DFT results

Mg solute atom in the Σ9 (114)/[1-10] symmetric tilt GB of face-centred cubic Cu (1.08 nm² per solute atom) was studied in DFT-r2SCAN (remark: only its sign was checked against measurements), where its Rice-Wang change in the work of separation per solute atom (negative if embrittling) (solute left where the cleavage finds it) equals -0.12 eV and its change in the work of separation per area (solute left where the cleavage finds it) equals -0.02 J/m².
Within RPBE, Ti at the Cu(111)/B1-TaN(111) CSL interface (Ta termination) (1 solute per 0.72 nm², 13:9 surface unit cell match, twist angle 13.9°, TaN strain -2.3% and -2.3%) (remark: the same calculation in r2SCAN missed its lab check; an idealized interface, with no sites tried inside the TaN; the partner has distorted; the conductor would break within itself first) is found to have a Rice-Wang change in the work of separation per solute atom (negative if embrittling) (solute on the TaN fracture surface) of 0.45 eV.
interfacial Cr at coincident Mo(110)/3C-SiC(111) (Si-terminated) (1 solute per 0.84 nm², 6:5 surface unit cell match, twist angle 19.5°, SiC strain 2.3% and 0.2%) was studied in DFT-r2SCAN (remark: this method missed its lab check; an idealized interface, with no sites tried inside the SiC; includes a transfer of charge that parted faces wouldn't have), where its Rice-Wang change in the work of separation per solute atom (negative if embrittling) (solute on the SiC fracture surface) equals -0.20 eV and its change in the work of separation per area (solute on the SiC fracture surface) equals -0.04 J/m².
Within DFT-PBEsol, Al on the Co site at the CSL interface between Si-terminated CoSi2(111) and Si-terminated 3C-SiC(111) (1 solute per 1.10 nm², 9:13 surface unit cell match, twist angle 13.9°, SiC strain 1.5% and 1.5%) (remark: the same calculation in r2SCAN missed its lab check; an idealized interface, with no sites tried inside the SiC) is found to have a Rice-Wang change in the work of separation per solute atom (negative if embrittling) (solute on the CoSi2 fracture surface) of -0.97 eV.
gallium at the Σ9 (114)[1-10] symmetric tilt grain boundary in bcc molybdenum (0.84 nm² per solute atom) was studied in DFT-PBEsol (remark: only its sign in r2SCAN was checked against measurements), where its Rice-Wang change in the work of separation per solute atom (negative if embrittling) (solute left where the cleavage finds it) equals -1.04 eV.
Within DFT-PBEsol, S at the Σ7 (0001) twist grain boundary in hcp Ru (1.33 nm² per solute atom) (remark: only its sign in r2SCAN was checked against measurements) is found to have a Rice-Wang change in the work of separation per solute atom (negative if embrittling) (solute left where the cleavage finds it) of -1.30 eV.
Cr at the coincidence interface of Mo(110) with Ta-terminated WC-type TaN(0001) (one solute atom per 1.05 nm², matched at 15:14 surface cells, rotated by 0.4°, TaN strained by 1.4% and -0.7%) was studied in DFT-PBEsol (remark: the same calculation in r2SCAN missed its lab check; an idealized interface, with no sites tried inside the TaN), where its Rice-Wang change in the work of separation per solute atom (negative if embrittling) (solute on the TaN fracture surface) equals 0.84 eV.
Ir (fcc) sigma-3 (111)[1-10] symmetric tilt grain boundary containing Zn (0.77 nm² per solute atom) was studied in RPBE (remark: only its sign in r2SCAN was checked against measurements), where its Rice-Wang change in the work of separation per solute atom (negative if embrittling) (solute at its most stable site on either fracture surface) equals -0.46 eV.
Within DFT-r2SCAN, phosphorus at the coincidence-lattice interface of copper (111) with the titanium-terminated (111) face of TiN (1 solute per 0.66 nm², 4:3 surface unit cell match, twist angle 30°, TiN strain -2.4% and -2.4%) (remark: this method missed its lab check; an idealized interface, with no sites tried inside the TiN; the conductor would break within itself first) is found to have a Rice-Wang change in the work of separation per solute atom (negative if embrittling) (solute on the Cu fracture surface) of -0.09 eV and a change in the work of separation per area (solute on the Cu fracture surface) of -0.02 J/m².
Within DFT-r2SCAN, Mo replacing Ti at the (113) twin boundary in C54-phase TiSi2 (solute coverage of one atom per 0.72 nm², a < b < c setting) (remark: not checked against measurements; the fracture surfaces are metastable) is found to have a Rice-Wang change in the work of separation per solute atom (negative if embrittling) (solute at its most stable site on either fracture surface) of -0.01 eV, a change in the work of separation per area (solute at its most stable site on either fracture surface) of 0.00 J/m² and a free-surface segregation energy from a substitutional site in bulk TiSi2 (negative if bound) (solute at its most stable site on either fracture surface) of -0.05 eV.
Within DFT-r2SCAN, Ti substituting for Al at the coincidence interface of Al3Sc(111) with N-terminated wurtzite AlN(000-1) (one solute atom per 1.16 nm², matched at 4:13 surface cells, rotated by 13.9°, AlN strained by 3.2% and 3.2%) (remark: this method missed its lab check; an idealized interface, with no sites tried inside the AlN; the conductor would break within itself first; the fracture surfaces are metastable) is found to have a Rice-Wang change in the work of separation per solute atom (negative if embrittling) (solute on the Al3Sc fracture surface) of 0.57 eV and a change in the work of separation per area (solute on the Al3Sc fracture surface) of 0.08 J/m².
Cl substituting for Co at the coincidence interface of B20 CoSi(001) with TiN(001) (1 solute per 0.77 nm², 4:9 surface unit cell match, twist angle 0°, TiN strain -2.4% and -2.4%) was studied in DFT-r2SCAN (remark: this method missed its lab check; an idealized interface, with no sites tried inside the TiN; r2SCAN probably overstates its magnetism; the host has moments that may be an artifact; the interface was relaxed in a higher electronic state), where its Rice-Wang change in the work of separation per solute atom (negative if embrittling) (solute on the TiN fracture surface) equals -4.06 eV and its change in the work of separation per area (solute on the TiN fracture surface) equals -0.85 J/m².
F at the Σ13 (510)[001] symmetric tilt grain boundary in bcc W (0.77 nm² per solute atom) was studied in DFT-PBEsol (remark: only its sign in r2SCAN was checked against measurements; the fracture surfaces are metastable), where its Rice-Wang change in the work of separation per solute atom (negative if embrittling) (solute at its most stable site on either fracture surface) equals -3.46 eV.
substitutional Ti on the Ni sublattice at the NiAl(110)/bilayer graphene coincidence interface (1.04 nm² per solute atom, 9:20 coincidence of surface unit cells, 30° in-plane rotation, strain in graphene of 0.8% and -1.2%) was studied in rev-vdW-DF2 (remark: the same calculation in r2SCAN missed its lab check; an idealized interface, with no sites tried inside the graphene), where its Rice-Wang change in the work of separation per solute atom (negative if embrittling) (solute on the NiAl fracture surface) equals 0.55 eV.
Sn segregant at the Ta-terminated Rh(111)/WC-type TaN(0001) coincidence interface (1 solute per 1.00 nm², 16:13 surface unit cell match, twist angle 13.9°, TaN strain 1.5% and 1.5%) was studied in DFT-PBEsol (remark: the same calculation in r2SCAN missed its lab check; an idealized interface, with no sites tried inside the TaN; the conductor would break within itself first), where its Rice-Wang change in the work of separation per solute atom (negative if embrittling) (solute on the TaN fracture surface) equals -0.13 eV.
Within DFT-r2SCAN, Ta substituting for Al at the Σ3 (112)[1-10] symmetric tilt grain boundary in IrAl with the CsCl structure (0.88 nm² per solute atom) (remark: not checked against measurements) is found to have a Rice-Wang change in the work of separation per solute atom (negative if embrittling) (solute at its most stable site on either fracture surface) of -0.83 eV, a change in the work of separation per area (solute at its most stable site on either fracture surface) of -0.15 J/m² and a free-surface segregation energy from a substitutional site in bulk IrAl (negative if bound) (solute at its most stable site on either fracture surface) of -1.77 eV.